Calculated properties

At the r²SCAN+rVV10 level, P42/mnm RuO2(101) on I4/mcm Mo5Si3(110) shows a work of separation of 3.43 J/m2, a minimum distance across the interface d_min of 1.84 Å and a work function of RuO2 minus that of Mo5Si3 of 0.74 eV.
At the HSE06 + spin-orbit coupling level, the GaP1−xSbx (x = 0.9375)/GaAs1−xSbx (x = 0.875) interface on GaAs0.125Sb0.875(001) shows a conduction band offset ΔEc (positive if lower in GaP0.0625Sb0.9375) of -0.092 eV, a valence band offset ΔEv (positive if lower in GaAs0.125Sb0.875) of 0.035 eV, a calculated band gap Eg of GaP0.0625Sb0.9375 of 0.627 eV and a calculated band gap Eg of GaAs0.125Sb0.875 of 0.570 eV.
According to r²SCAN, the Er5Si3/Si(001) interface, with Sr segregation has an interfacial energy per unit area (γ_int) of 0.45 J/m2.
At the r²SCAN with HSE06's opening level, amorphous SiO2/largely crystalline HfO2 with an oxide layer of Sc, at 3.6×10¹⁴ cations/cm² (remark: a learned potential made the glass; this method failed its lab check) shows a calculated electronic band gap of the slab model of 5.075 eV.